First-principles data

| Formula | Space group | Method | Drude plasma energy ħΩ_p [eV] | √⟨v_F²⟩ [×10⁵ m/s] | λ × ρ0 [×10⁻¹⁶ Ω m²] | Lowest plasma frequency ωp [eV] | Largest intraband plasma frequency [eV] | Figure of merit ρλ along the optimal transport axis [×10⁻¹⁶ Ω m²] |
|---|---|---|---|---|---|---|---|---|
| Y₂MgPt₄Si₃ | P-4m2 | r2SCAN meta-GGA | 4.28 | 5.32 | 14.5 | 3.11 | 4.76 | 11.6 |
| LaY₃Mg₆ | P2₁/m | r2SCAN meta-GGA | 2.01 | 2.31 | 30.8 | 1.89 | 2.10 | 27.8 |
| SrAu₂In₄ | Cmmm | r2SCAN meta-GGA | 5.83 | 10.0 | 15.4 | 4.30 | 6.70 | 12.4 |
| Ca₃Au₂Zn₉ | Immm | r2SCAN meta-GGA | 4.52 | 6.41 | 16.9 | 4.09 | 5.19 | 13.2 |
| NbNiRu | Amm2 | r2SCAN meta-GGA | 3.90 | 3.27 | 12.3 | 2.62 | 4.63 | 8.98 |
| Mg3Pd5 | Pbam | r2SCAN meta-GGA | 4.46 | 6.42 | 17.0 | 3.96 | 4.80 | 15.6 |
| Ag₆UF₁₂ | R-3 | r2SCAN meta-GGA | 0.38 | 0.53 | 194 | 0.26 | 0.42 | 157 |
| YV₂Fe₁₀ | Immm | r2SCAN meta-GGA | 3.01 | 3.06 | 19.8 | 2.64 | 3.35 | 16.5 |